Simulation summary

Al-Ta co-doped m-HfO$_2$ (P21/c), 6.25 cat% Al and 6.25 cat% Ta, epitaxially strained to the (001) plane of the polar phase at -2% biaxial strain, in its own lowest-energy orientation, single Hf$_{28}$Al$_2$Ta$_2$O$_{64}$ SQS by r²SCAN+rVV10 → mean bond distance of Ta to its bonded neighbours 2.026 angstrom
perovskite-phase SrTiO$_3$ with Na occupying 4 of the Sr sites and Ta occupying 4 of the Ti sites in 8 formula units, one special quasirandom structure, stress-free, space group P1 by r²SCAN+rVV10 (remark: not checked against measurements) → average Ta–ligand bond length 1.975 angstrom, shortest Ta–ligand distance 1.915 angstrom, ECoN(Ta) 5.9, maximum displacement d$_{max}$ of Ta from its ideal site 0.11 angstrom, maximum displacement d$_{max}$ of O from its ideal site 0.45 angstrom
perovskite-phase BaTiO$_3$ with Na occupying 4 of the Ba sites and Ta occupying 4 of the Ti sites in 8 formula units, SQS (one configuration), zero-stress relaxation, space group Cc by r²SCAN+rVV10 (remark: not checked against measurements) → average Ta–ligand bond length 1.981 angstrom, shortest Ta–ligand distance 1.911 angstrom, ECoN(Ta) 5.9, maximum displacement d$_{max}$ of Ta from its ideal site 0.11 angstrom, maximum displacement d$_{max}$ of O from its ideal site 0.07 angstrom